- cubic titanium nitride (TiN) [Fm-3m, No. 225], [010] step on the (100) surface, obtained from the unreconstructed stepped (501) surface with single-layer steps and 10.5 Å terraces: LDA on rescaled PBEsol geometries (remark: the same calculation in r2SCAN+rVV10 missed its lab check) step formation energy E_step per unit cell along the step 1100 meV, step energy per unit length 263.0 meV/Å